Computed values

Task: estimate the HSE06 (partly with r2SCAN force constants) + T-matrix and Boltzmann transport result for a Fe-for-Ga substitution in β-gallium(III) oxide (octahedrally coordinated Ga site, +1 charge state, spin with 2 unpaired electrons, without carrier scattering, averaged over crystal directions) (remark: the same calculation in r2SCAN missed its lab check on dopants that give free carriers; the defect's scattering is probably a little low; leaves out scattering by the defect's spin or reorientation; the change in the bonds probably reaches beyond the atoms calculated).
Answer: lattice thermal conductivity at 300 K for a defect concentration of 1 × 10¹⁷ cm⁻³ 16.2 W m⁻¹ K⁻¹, lattice thermal conductivity at 300 K for a defect concentration of 1 × 10¹⁸ cm⁻³ 16.2 W m⁻¹ K⁻¹, phonon thermal conductivity at 300 K and a defect density of 1 × 10¹⁹ cm⁻³ 16.2 W m⁻¹ K⁻¹, phonon thermal conductivity at 300 K and a defect density of 1 × 10²⁰ cm⁻³ 15.5 W m⁻¹ K⁻¹ and phonon thermal conductivity at 300 K and a defect density of 1 × 10²¹ cm⁻³ 11.9 W m⁻¹ K⁻¹